Computed values

When substitutional La on the Hf site paired with substitutional Ta on the Hf site in monoclinic hafnium oxide (#14) (charge -1, spin 1/2, about C1 symmetry, nucleus: La with 7 O at 2.25 to 2.45 Å, part of the defect, 3.35 Å from the atom with the most spin) is calculated with PBEsol on HSE06 geometries, the spin-up minus spin-down electron count in the atom's Voronoi cell is 0.005 electrons.
When V_O near the orthorhombic Hf0.5Zr0.5O2(100)/amorphous Al2O3 interface (2.1 Å into the orthorhombic Hf0.5Zr0.5O2 from interface 2, at a site bonded to 1 Hf + 2 Zr) is calculated with HSE06 hybrid DFT (remark: one site in one model; a metastable level; this method missed its lab check), the defect charge transition energy (0/-1) above the valence band edge of orthorhombic Hf0.5Zr0.5O2 is 5.14 eV, the E_CBM(orthorhombic Hf0.5Zr0.5O2) − ε(0/-1) is 0.43 eV, the (0/-1) charge transition level above the VBM of amorphous Al2O3 is 4.62 eV, the trap depth below the conduction band of amorphous Al2O3, 0/-1 transition is 0.81 eV, the defect charge transition energy (-1/-2) above the valence band edge of orthorhombic Hf0.5Zr0.5O2 is 5.04 eV and the E_CBM(orthorhombic Hf0.5Zr0.5O2) − ε(-1/-2) is 0.52 eV.
When the 8-formula-unit perovskite SrZrO3 cell containing 2 Y in place of Zr and 1 vacant O site (lowest arrangement found, stress-free, space group Pm, pseudocubic axes a ≤ b ≤ c) is calculated with PBEsol on r2SCAN+rVV10 geometries (remark: this method missed its lab check), the a-axis high-frequency permittivity ε∞ is 4.52, the b-axis optical permittivity is 4.47 and the ε^∞_cc is 4.47.
We ran r2SCAN meta-GGA on Ge-doped InGaZnO4 (R3m, 11.1% of Zn sites substituted, 1.4×10²¹ cm⁻³) (crystal with Ga and Zn in separate layers, periodic array of neutral dopants, at the undoped r2SCAN lattice, site symmetry m, no spin-orbit coupling) (remark: the same calculation in HSE06 missed its lab check) and found that its computed ΔEg on doping (host-like band edges) is -0.026 eV.
We ran LC-ωPBE-D3(BJ)/SMD//B3LYP-D4 on the aqueous cleavage of the Ge-Ge bond of Ge(OGeH3)3-GeH3 (a cluster model of germanium under its native oxide) by HF (3 further explicit waters, etchant at 1 mol/L, associative path) (remark: this method missed its lab check) and found that its free energy of the pre-reaction complex with respect to the isolated reactants at 25 °C is 15.9 kJ mol⁻¹, its G(TS1) − ΣG(isolated reactants) at 25 °C (Ge–F bond formation and 2 H transfers) is 50.7 kJ mol⁻¹, its ΔG of the first intermediate (adduct) vs. separated reactants at 25 °C is 53.8 kJ mol⁻¹, its free energy of the second transition state (Ge–Ge bond breaking) with respect to the isolated reactants at 25 °C is 171.1 kJ mol⁻¹, its ΔG of the second intermediate vs. separated reactants (bond broken, new group bound to the center, 25 °C) is 154.7 kJ mol⁻¹ and its G(TS3, 2 H transfers) − ΣG(isolated reactants) at 25 °C is 150.9 kJ mol⁻¹.
We ran DD-RSH-CAM on substitutional Mo on the Al site in rhombohedral lanthanum aluminate and found that its nearest-neighbour distance dNN of Mo (neighbour: O), charge +3 is 1.87 Å, its off-center displacement of Mo (charge state +3) is 0.00 Å, its nearest-neighbour distance dNN of Mo (neighbour: O), charge +2 is 1.87 Å, its off-center displacement of Mo (charge state +2) is 0.00 Å, its nearest-neighbour distance dNN of Mo (neighbour: O), charge +1 is 1.96 Å and its off-center displacement of Mo (charge state +1) is 0.00 Å.
We ran r2SCAN meta-GGA on an O atom (bonded to 3 In and 1 Zn; 3.86 Å from the defect) at an O vacancy holding two H (charge 0; as two H on metals; the missing O was bonded to 4 In; nearest metals In at 1.7 Å, In at 2.4 Å, In at 2.4 Å, In at 2.8 Å and Zn at 3.7 Å) in amorphous In-Zn oxide (In:Zn = 2:1) (remark: such values missed their lab check; a learned potential made the glass; includes a lasting rearrangement of the glass) and found that its ¹⁷O quadrupole coupling constant (C_Q) is 3.46 MHz and its ηQ is 0.77.
We ran r2SCAN on HSE06 geometries on substitutional Cr on the Ti site in anatase (titanium dioxide) (charge +2, spin 1, about Cs symmetry, nucleus: Ti with 6 O at 1.86 to 2.02 Å, 3.0 Å from the atom with the most spin, mean of 2 alike) (remark: not checked against measurements; a lower, rearranged state exists; the ground state is unsure) and found that its quadrupole coupling constant eQV_zz/h for titanium-47 is 12.2 MHz.
When an isolated Hf adatom at the B-type step (triangular microfacet) on Pt(111) is calculated with GGA-PBEsol (remark: the adatom is metastable, as it's lower once it enters or rearranges the surface), the distance to the closest Pt atom at the foot of the step is 2.55 Å, the net Bader charge at the bottom of the step is 1.66 e and the absolute Hirshfeld spin magnetic moment at the base of the step is 0.00 Bohr magnetons.
We ran r2SCAN ΔSCF on r2SCAN+rVV10 geometries on a C atom (in C7H10NZr; bonded to H, 2 C and Zr; one of 5 alike) of the adsorbed product of the step O-Zr(C5H5)(NMe2)2* → O-Zr(C5H5)(NMeCH2)* + HNMe2 (earlier: ZrCp(NMe2)3 binds at O-H and loses NMe2 as HNMe2) on (-111)-oriented monoclinic ZrO2 after surface hydroxylation (4.5 × 10¹⁴ OH/cm² in bridging sites) (coverage 0.75 per nm²) (remark: not checked against measurements; the product may have lower forms) and found that its core-level C 1s binding-energy shift relative to C bonded to H, 2 C and Zr in gaseous ZrCp(NMe2)3 is -0.56 eV, its initial-state part of the C 1s shift (relative to C bonded to H, 2 C and Zr in gaseous ZrCp(NMe2)3) is 0.27 eV and its final-state (screening) part of the C 1s shift (relative to C bonded to H, 2 C and Zr in gaseous ZrCp(NMe2)3) is -0.83 eV.
When an O atom (bonded to 1 Ga and 2 Zn; 2.86 Å from the defect) at an O vacancy holding two H (charge 0; as two H on metals; the missing O was bonded to 1 In, 1 Ga and 2 Zn; nearest metals Ga at 1.8 Å, Zn at 2.1 Å, In at 2.4 Å, Zn at 2.6 Å and Ga at 3.3 Å) in amorphous mixed oxide of indium, gallium and zinc in the atomic proportions 1:1:4 is calculated with r2SCAN meta-GGA (remark: not checked against measurements; a learned potential made the glass; with the core hole its sign may differ), the initial-state O 1s core-level shift (CLS) from the mean O binding energy in the defect-free film is 0.04 eV and the O 1s binding energy shift in the initial-state approximation, relative to the same atom without the defect is -0.01 eV.
We ran DD-PBE0 on HSE06 geometries on Cu on Ge's site in diamond-cubic Ge (Fd-3m) (at the measured lattice, charge -2, spin 1/2, about Cs symmetry, nucleus: Ge with 4 Ge at 2.44 to 2.46 Å, 6.0 Å from the atom with the most spin) (remark: probably depends on the cell's size; sensitive to the k-mesh) and found that its spin-up minus spin-down electron count in the atom's Voronoi cell is 0.016 electrons.